r2SCAN+rVV10 predicts that the (01-13) surface of Ca3Au2Bi in P-3m1 has a surface formation energy of 0.72 J m-2. r2SCAN predicts that Sc2SnTe4 in C2/m has a total magnetic moment per atom of 0.00 μ_B/atom. linear response in r2SCAN predicts that rhombohedral N4Sc3Ti in R-3m, no. 166 (spin-orbit: if heavy) has a λ of 0.366. r2SCAN predicts that Pr2Cu5Al5 in Pmmm has a V/N of 16.9 Å³/atom.